DFT results

- a-SiO₂ with an OH site density of 4.1 sites/nm², reaction Ru(dmbd)(CO)3 → Ru(dmbd)(CO)2* + CO (Ru(dmbd)(CO)3 = tricarbonyl(2,3-dimethylbutadiene)ruthenium) at a full inhibitor layer of (dimethylamino)trimethylsilane (bound by SiMe3(NMe2) + H* → SiC3H9* + C2H7N; 2.8 per nm²), less one molecule per cell,, 1.45 nm² cell, gas at 10 Pa: transition-state theory on optB88-vdW//r2SCAN+rVV10 (remark: not checked against measurements; a spectator ligand has slipped on or left its metal; from a constrained structure, not a true saddle; one patch of a glass that a learned potential made; the constraint may raise the top; the slab has a lower form; the true top may be higher; with estimated vibrations) log10(r_net / s⁻¹) per site at 150 °C, competing reactions neglected -28.1, log10(r_net / s⁻¹) per site at 250 °C, competing reactions neglected -23.5, log10(r_net / s⁻¹) per site at 350 °C, competing reactions neglected -20.2